compound; case; method; remark; result
O substituted for the threefold N of a dangling bond backed by two Si and one Ga, near the interface of Si₃N₄ with the polar faces of GaN; 1.3 Å into the amorphous Si3N4 from interface 1, the Ga face, (0001), of GaN against Si3N4; HSE06 hybrid DFT; "one site in one model; not checked against measurements"; energy of the passivation reaction with O₂ and N₂ molecules as atom reservoirs, Fermi level at the mid-gap of GaN, exothermic < 0 -3.41 eV
an N dangling bond (backed by two Si) with O in place of the N near the interface of nitrided SiO2 on Si(110); 0.2 Å into the Si from interface 2; r2SCAN meta-GGA; "one site in one model; the defect moves or rebonds away from this site; not checked against measurements"; passivation ΔE referenced to molecular O₂ and N₂, midgap Fermi level of Si, negative if exothermic -3.53 eV